Simulation summary

rock-salt silver bromide (Fm-3m, No. 225) by HSE06@PBE → calculated bandgap energy 1.94 eV [observed: band gap = 2.68 eV (indirect)]
scandium aluminum gallium oxide (Sc6AlGaO2) (Fmmm, No. 69) by DFT-PBEsol → incompressibility 98 GPa